tetragonal Ru$_2$PtNiAl$_4$ in P4mm
functional: GGA-PBEsol
E$_{form}$: -0.76 eV per atom

3C-SrIrO$_3$
functional: HSE06
remark: doubtful: it includes the strain energy of another functional's geometry
E$_{form}$: -1.56 eV per atom

tetragonal ScCuOS in P4/nmm
functional: r²SCAN
E$_{form}$: -2.11 eV per atom

Hf6In5Sb in Cmmm
functional: HSE06
remark: doubtful: it includes the strain energy of another functional's geometry
E$_{form}$: -0.23 eV per atom

orthorhombic Pd$_4$Ag$_2$Hg in Immm
functional: SevenNet-l3i5 (machine-learned potential)
E$_{form}$: -0.10 eV per atom

Fr2NbBr6 in Fm-3m
functional: GGA-PBEsol
E$_{form}$: -1.47 eV per atom

trigonal La$_2$SnI$_2$ in P$\bar{3}$m1
functional: PET-OMat-S+D3(BJ) (machine-learned potential)
E$_{form}$: -1.39 eV per atom

orthorhombic VFeP in Pnma
functional: rSCAN
remark: doubtful: it includes the strain energy of another functional's geometry
E$_{form}$: -0.74 eV per atom

monoclinic Cu$_5$Ge in C2/m
functional: LDA
remark: doubtful: it includes the strain energy of another functional's geometry
E$_{form}$: 0.00 eV per atom

orthorhombic Mo$_2$RhNi in Pmmm
functional: LDA
remark: doubtful: it includes the strain energy of another functional's geometry
E$_{form}$: -0.10 eV per atom

Hf6Zn7 in R-3m
functional: r2SCAN+rVV10
remark: doubtful: it includes the strain energy of another functional's geometry
E$_{form}$: -0.24 eV per atom

trigonal MgPbSnS$_3$ in P3m1
functional: PET-OMat-S (machine-learned potential)
E$_{form}$: -0.75 eV per atom

tetragonal Sr$_2$IrN$_2$ in I4/mmm
functional: TM
E$_{form}$: -0.56 eV per atom

tetragonal Mn$_4$Ir$_2$Co$_4$CuAuAl$_4$ in I$\bar{4}$2m
functional: r²SCAN
E$_{form}$: -0.50 eV per atom

orthorhombic Ag$_3$Au$_5$Sn in Imm2
functional: r²SCAN
E$_{form}$: -0.05 eV per atom

SnPb5S3Te2Se in Cm
functional: LDA
remark: doubtful: it includes the strain energy of another functional's geometry
E$_{form}$: -0.45 eV per atom

tetragonal In$_6$TeSe$_2$S$_{12}$ in I4/m
functional: r²SCAN
E$_{form}$: -0.47 eV per atom

hexagonal Hf$_4$ZnInC$_2$ in P$\bar{6}$m2
functional: r²SCAN
E$_{form}$: -0.74 eV per atom

tetragonal Ti$_4$Ru$_5$Ga in P4/mmm
functional: PET-OMat-S (machine-learned potential)
E$_{form}$: -0.69 eV per atom

monoclinic Ba$_2$Pt$_2$Au$_2$BiAsSb$_2$ in Pm
functional: r²SCAN
E$_{form}$: -0.77 eV per atom

monoclinic Mo$_3$VTe$_2$Se$_6$ in Pm
functional: rev-vdW-DF2
E$_{form}$: -0.56 eV per atom

tetragonal Pd$_6$CuAs in I4/mmm
functional: HSE06
remark: doubtful: it includes the strain energy of another functional's geometry
E$_{form}$: -0.31 eV per atom

triclinic Ba$_2$Ca$_4$AlPb in P$\bar{1}$
functional: r²SCAN
E$_{form}$: -0.32 eV per atom

rhombohedral LiF$_2$H in R$\bar{3}$m
functional: vdW-DF2
E$_{form}$: -2.53 eV per atom
experimental value: formation enthalpy -225.22 kcal/mol (298 K)